Computed values

- Zr5Se6Te4 in P-3m1: HISS calculated band-gap energy 0.00 eV
- Au2Co2TeO6 in C2/m: GGA-PBEsol calculated band-gap energy 0.00 eV
- Zr2N2Te in Immm, +3% biaxial strain in the (001) plane: HSE calculated band-gap energy 0.83 eV
- TiP2O6F2 in P-3m1: evGW0@r2SCAN calculated band-gap energy 5.64 eV